With HSE06 on r2SCAN geometries, we obtain for an O atom (bonded to 3 Ga; 3.97 Å from the defect) at an O vacancy holding one H (charge +1; as H on metal; the missing O was bonded to 4 Ga; nearest metals Ga at 1.8 Å, Ga at 2.1 Å, Ga at 2.2 Å, Ga at 2.3 Å and Ga at 3.4 Å) in amorphous Ga2O3 (a-Ga2O3) (remark: such values missed their lab check; a learned potential made the glass) a C_Q(¹⁷O) of 5.57 MHz.
With LAK on r2SCAN geometries, we obtain for an O atom (bonded to 1 In, 1 Ga and 1 Zn at 1.84 to 2.14 Å) in amorphous InGaZnO4 of low density (4.75 g/cm³) (defect-free, quenched sample 8) (remark: such values missed their lab check; a learned potential made the glass) a C_Q(¹⁷O) of 5.29 MHz.
With HSE06 on r2SCAN geometries, we obtain for an O atom (bonded to 1 In, 1 Ga and 2 Zn; to 1 In, 1 Ga and 1 Zn without the defect; 3.91 Å from the defect) at interstitial H (charge -1; as a hydroxyl; nearest metals Zn at 2.4 Å, Zn at 2.4 Å, Zn at 2.6 Å, Ga at 2.7 Å and Ga at 2.8 Å) in a-In–Ga–Zn–O with cation ratio In:Ga:Zn = 1:3:6 (remark: such values missed their lab check; a learned potential made the glass; metals trap two of the electrons, and in HSE06 such forms are almost never as stable as charge +1; includes a lasting rearrangement of the glass; the sign means little, as η is near 1) a C_Q(¹⁷O) of -3.39 MHz.
Calculations on an O atom (bonded to 1 Ga and 3 Zn; 3.66 Å from the defect) at interstitial H (charge +1; as a hydroxyl; nearest metals Ga at 2.5 Å, Zn at 2.6 Å, Ga at 2.8 Å, Ga at 3.4 Å and Zn at 3.5 Å) in amorphous Ga-Zn mixed oxide with a molar Ga-to-Zn ratio of 5:1 with r2SCAN (remark: such values missed their lab check; a learned potential made the glass; includes a lasting rearrangement of the glass) yield a C_Q(¹⁷O) of 3.84 MHz and an electric field gradient asymmetry parameter of 0.81.
Calculations on an O atom (bonded to 1 Ga and 3 Zn; 2.98 Å from the defect) at an O vacancy holding one H (charge +1; as H on metal; the missing O was bonded to 2 Ga and 1 Zn; nearest metals Ga at 1.7 Å, Zn at 2.9 Å, Ga at 3.0 Å, Zn at 3.4 Å and Zn at 3.4 Å) in amorphous Ga-Zn mixed oxide with a molar Ga-to-Zn ratio of 1:2 with LAK on r2SCAN geometries (remark: such values missed their lab check; a learned potential made the glass; the sign means little, as η is near 1) yield a C_Q(¹⁷O) of -3.23 MHz.
With r2SCAN, we obtain for an O atom (bonded to 2 In and 2 Zn at 1.90 to 2.19 Å) in amorphous In-Zn mixed oxide with a molar In-to-Zn ratio of 1:3 (no defects, quench #2) (remark: such values missed their lab check; a learned potential made the glass) a C_Q(¹⁷O) of 2.54 MHz and an electric field gradient asymmetry parameter of 0.65.
With LAK on r2SCAN geometries, we obtain for an O atom (bonded to 1 Ga and 2 Zn; 2.57 Å from the defect) at interstitial H (charge +1; as a hydroxyl; nearest metals Ga at 2.4 Å, Ga at 2.4 Å, Zn at 2.4 Å, Ga at 2.7 Å and Zn at 2.8 Å) in a-In–Ga–Zn–O with cation ratio In:Ga:Zn = 1:2:1 (remark: such values missed their lab check; a learned potential made the glass) a C_Q(¹⁷O) of 5.19 MHz.
Calculations on an O atom (bonded to 2 In and 1 Zn; 2.96 Å from the defect) at interstitial H (charge +1; as a hydroxyl; nearest metals In at 2.7 Å, Ga at 2.7 Å, In at 2.8 Å, In at 2.8 Å and Ga at 3.2 Å) in a-In–Ga–Zn–O with cation ratio In:Ga:Zn = 4:2:3 with LAK on r2SCAN geometries (remark: such values missed their lab check; a learned potential made the glass) yield a C_Q(¹⁷O) of 4.89 MHz.
Calculations on an O atom (bonded to 4 In at 2.18 to 2.47 Å) in a-In–Ga–Zn–O with cation ratio In:Ga:Zn = 5:1:3 (no defects, quench #1) with HSE06 on r2SCAN geometries (remark: such values missed their lab check; a learned potential made the glass) yield a C_Q(¹⁷O) of 2.83 MHz.
With r2SCAN with semicore states, we obtain for an O atom (bonded to 3 In and 1 Ga at 1.85 to 2.43 Å) in amorphous In-Ga mixed oxide with a molar In-to-Ga ratio of 1:1 (no defects, quench #4) (remark: such values missed their lab check; a learned potential made the glass) a C_Q(¹⁷O) of -3.03 MHz.
Calculations on an O atom (bonded to 2 In and 1 Ga; 3.87 Å from the defect) at interstitial H (charge +1; as a hydroxyl; nearest metals Zn at 2.4 Å, Zn at 2.5 Å, In at 2.5 Å, Zn at 2.5 Å and Ga at 2.6 Å) in amorphous In-Ga-Zn oxide (In:Ga:Zn = 5:1:6) with HSE06 on r2SCAN geometries (remark: such values missed their lab check; a learned potential made the glass) yield a C_Q(¹⁷O) of 4.81 MHz.
With LAK on r2SCAN geometries, we obtain for an O atom (bonded to 3 Ga; 3.00 Å from the defect) at interstitial H (charge -1; as a hydroxyl; nearest metals Ga at 2.4 Å, Ga at 2.7 Å, In at 2.7 Å, Ga at 2.9 Å and Ga at 3.6 Å) in amorphous In-Ga mixed oxide with a molar In-to-Ga ratio of 1:5 (remark: such values missed their lab check; a learned potential made the glass; metals trap two of the electrons, and in HSE06 such forms are almost never as stable as charge +1; includes a lasting rearrangement of the glass) a C_Q(¹⁷O) of 5.00 MHz.
Calculations on an O atom (bonded to 2 In and 1 Ga at 1.86 to 2.11 Å) (the lower in coupling of 2 such) in a-In–Ga–Zn–O with cation ratio In:Ga:Zn = 3:2:1 (no defects, quench #2) with r2SCAN (remark: such values missed their lab check; a learned potential made the glass) yield a C_Q(¹⁷O) of 5.23 MHz and an electric field gradient asymmetry parameter of 0.49.
With r2SCAN, we obtain for an O atom (bonded to 4 In; 3.10 Å from the defect) at interstitial H (charge -1; as H on metal; nearest metals Ga at 1.5 Å, Ga at 3.0 Å, In at 3.0 Å, Ga at 3.1 Å and Ga at 3.2 Å) in amorphous In-Ga mixed oxide with a molar In-to-Ga ratio of 3:1 (remark: such values missed their lab check; a learned potential made the glass; usually not the lowest form at this charge) a C_Q(¹⁷O) of 4.03 MHz and an electric field gradient asymmetry parameter of 0.47.
With HSE06 on r2SCAN geometries, we obtain for an O atom (neighbours Zn at 1.94 Å (which has 4 O), Zn at 1.97 Å (3 O), Zn at 2.07 Å (4 O), Zn at 2.17 Å (5 O); 2.73 Å from the defect) at an O vacancy (charge +2; the missing O was bonded to 1 In and 3 Zn; nearest metals Zn at 2.0 Å, Zn at 2.2 Å, In at 2.4 Å, Zn at 2.7 Å and Zn at 3.3 Å) in amorphous In-Zn oxide (In:Zn = 1:2) (remark: such values missed their lab check; a learned potential made the glass; includes a lasting rearrangement of the glass; the sign means little, as η is near 1) a C_Q(¹⁷O) of -2.54 MHz and an electric field gradient asymmetry parameter of 0.91.
Calculations on an O atom (bonded to 2 In, 1 Ga and 1 Zn at 1.82 to 2.37 Å) in amorphous In-Ga-Zn oxide (In:Ga:Zn = 2:2:1) (defect-free, quenched sample 2) with HSE06 on r2SCAN geometries (remark: such values missed their lab check; a learned potential made the glass) yield a C_Q(¹⁷O) of 2.81 MHz.